First-principles data

With HSE, we obtain for ZrAu8 (space group I4/mmm) (remark: doubtful: it includes the strain energy of another functional's geometry) a ΔHf of -0.2 eV/atom.

With HSEsol, we obtain for FeCo10Ni (space group Pmm2) (P = 10 GPa) an electronic density of states near the Fermi level (within about 0.4 eV) of 0.310 states/eV per atom, a spin polarization around the Fermi energy of -37.02 % and a highest spin moment of any atom of 3.070 μB.

Calculations on Na2TlPS4 (space group I-42m) with MS2 (remark: doubtful) yield an average electron effective mass of 0.58 m0.

With LDA, we obtain for HfZrO4 (space group P4/nmm) an average electron effective mass of 0.86 m0.

Calculations on AgBaCoH6 (space group F-43m) with r²SCAN-L yield an average electron effective mass of 1.08 m0.

Calculations on InGa2Sc3N6 (space group Amm2) ((001) in-plane biaxial strain of +2%) with PET-MAD-S 1.6 (machine-learned potential) yield a volume per atom of 13 Å³ per atom.

Calculations on Sr2Pd2Al (space group Fdd2) with LDA yield an electronic density of states near the Fermi level (within about 0.2 eV) of 0.548 states/eV per atom.

Calculations on Ta2Os (space group P-3m1) with GGA-PBEsol yield a ΔHf of -0.2 eV/atom.

With r²SCAN, we obtain for Hf2TiPd2Ni2P4 (space group Pm) (P = 8 GPa) a theoretical band-gap energy of 0.0 eV.

Calculations on Bi5SiS5 (space group C2/m) with GGA-PBEsol yield a reflectance at 589 nm of 60.82 %, a real part of the complex refractive index at 589 nm of 3.974, an imaginary refractive index (589 nm) of 3.979, a real part of the complex refractive index at 193 nm of 1.120 and an imaginary refractive index (193 nm) of 1.337.

Calculations on C4OS5 (space group Pc) (at 2 GPa) with rVV10 yield an orientationally averaged effective hole mass (harmonic average) of 1.677 m0.

Calculations on Si2CO6 (space group C2) (+0.5% biaxial strain in the (001) plane) with GGA-PBEsol yield a lowest optical phonon frequency at Γ (imaginary shown as negative) of 126.9 cm⁻¹, an average high-frequency dielectric constant of 2.783 and a polarization-averaged long-wavelength refractive index of 1.668.

Calculations on Zr4Pd5In (space group P4/mmm) (+2% uniaxial strain along [110], other dimensions held) with r²SCAN+D3(BJ) yield an electronic density of states near the Fermi level (within about 0.2 eV) of 0.908 states/eV per atom.

With r²SCAN, we obtain for Sc4RhPd2Ga (space group R-3m) a volume per atom of 18 Å³ per atom.

Calculations on Sb4As2SeS2 (space group P1) (Cm ordering) with MS-B86bl (remark: doubtful: it includes the strain energy of another functional's geometry) yield an energy relative to the C2/m ordering of -2.258 meV/atom.

Calculations on MgCd2Zn2O5 (space group I-4m2) with MACE-MPA-0 (machine-learned potential) yield a bulk modulus K of 106 GPa.

With MACE-MPA-0 (machine-learned potential), we obtain for AgAuGa2Se8 (space group P-1) (remark: without LO-TO splitting) a highest-frequency Γ mode without LO–TO splitting of 211 cm⁻¹.

With HSE, we obtain for MgMnCl6 (space group P312) an orientationally averaged effective hole mass (harmonic average) of 1.083 m0 and a highest spin moment of any atom of 3.239 μB.

With GLLB-SC, we obtain for InAl7As7P (space group Cm) (remark: doubtful) an average electron effective mass of 0.34 m0.

With rev-vdW-DF2, we obtain for TiMoReSe6 (space group Cm) ((010) in-plane biaxial strain of -2.4%) an electronic density of states near the Fermi level (within about 0.2 eV) of 0.270 states/eV per atom, a total energy per atom referenced to zero strain of 8.955 meV/atom and a direction-averaged in-plane stress σip (positive for tension) of -2.934 GPa.

Calculations on Hf2NiSi2 (space group C2/m) (+2.4% biaxial strain in the (001) plane) with r²SCAN yield a volume per atom of 16 Å³ per atom.

With TPSS, we obtain for Ba2PbTe3 (space group P-3m1) ((0001) in-plane biaxial strain of -2%) an average electron effective mass of 0.44 m0.

With r²SCAN+D4, we obtain for C11H17NS3 (space group P1) (remark: doubtful) an orientationally averaged effective hole mass (harmonic average) of 4.522 m0.

Calculations on GeS2 (space group Pa-3) with r²SCAN+D3(BJ) yield an electronic density of states near the Fermi level (within about 0.4 eV) of 0.313 states/eV per atom and an energy difference ΔE with respect to the P3121 phase of 340.1 meV/atom.